Computed values

Crystal; Space group; System; Theory; Remark; Result
AlCu2Ag; P4mm; (110) surface, thickness t = 6.5 Å; GAM; doubtful: the k-mesh, or the interpolation on it, may be too coarse; workfunction 4.5 eV
Nb2GeO6; Cc; Bi_Nb (site 1 of 2), dopant: Bi, 12.5%; SOGGA; -; computed energy gap between occupied and unoccupied states 0.457 eV
AgLaSeSO8; P3m1; -; SCAN; -; computed bandgap energy 3.0 eV
C15 NbCo2; Fd-3m; -; vdW-DF3-opt1; -; DOS within ~0.4 eV of E_F 1.530 states/eV per atom
corundum-type In2O3; -; Ca_In, 1 in every 16 substituted; SevenNet-l3i5+D3(BJ) (machine-learned potential); -; substitutional energy -1.8 eV
AuNa3K2O4; C2/m; v_K⁰, 30 atoms/cell; PBEsol; doubtful: the moment doesn't fit the electron count, so bands are partly filled on this k-mesh; "total magnetization of the cell 0.830 Bohr magnetons; largest atomic spin magnetic moment 0.085 Bohr magnetons"
ordered Hg0.75Zn0.25Se0.25Te0.75; Pmm2; Sb_Hg (next to 2 Se and 2 Te), 1 in every 12 substituted; HSE06; -; "computed widest gap in the density of states around E_F 0.842 eV; computed energy gap between occupied and unoccupied states 0.000 eV"
RhMoP; Pnma; (010) surface, thickness t = 7.8 Å; r²SCAN+rVV10; -; DOS within ~0.2 eV of E_F 0.920 states/eV per atom